DFT results

[HSE06 ΔSCF on r2SCAN+rVV10 geometries] hydroxylated wurtzite ZnO(0001) with a bridging OH density of 5.6 × 10¹⁴ cm⁻², C atom (in C4H10In; bonded to 2 H, C and In; one of 2 alike) of the adsorbed product of the step O-H* + InEt3 → O-InEt2* + C2H6, areal coverage of 0.92 per square nanometer (remark: its lab check passed, but had no case like this; the slab has an unscreened polarization field; the slab's own field lowers the top's lines by roughly 0.2 eV against the substrate's; the product may have lower forms): binding energy Eb of the carbon 1s level with respect to the vacuum level of the surface without adsorbates (calibrated to one measured line) = 287.31 eV
[r2SCAN ΔSCF on r2SCAN+rVV10 geometries] am-HfO2 with a surface F concentration of 6.7 at./nm², C atom (bonded to 2 H, O and C) of intact adsorbed EtOH, areal coverage of 0.84 per square nanometer (remark: its lab check passed, but had no case like this; one small patch, and a learned potential made the glass; the surface is metastable, as it has a lower form; a bond of the surface opens): binding energy Eb of the carbon 1s level with respect to the vacuum level of the surface without adsorbates (calibrated to one measured line) = 292.56 eV